First-principles data

r2SCAN meta-GGA predicts that cleavage through a sheet of Bi on Al sites in the (111) plane of aluminum (Al) (space group No. 225) (3.63 Bi per nm² or 1 per 4 primitive cells of the plane, neutral cell, cut between atomic planes 2.30 Å apart) (remark: the guests' form in the crystal is probably only metastable) has a decohesion stress at 0.25 Å opening without atomic relaxation of 6.47 GPa, a decohesion stress at 0.45 Å opening without atomic relaxation of 7.98 GPa, a decohesion stress at 0.65 Å opening without atomic relaxation of 7.60 GPa, a decohesion stress at 0.9 Å opening without atomic relaxation of 6.50 GPa, a decohesion stress at 1.4 Å opening without atomic relaxation of 4.25 GPa and a decohesion stress at 2.2 Å opening without atomic relaxation of 2.02 GPa.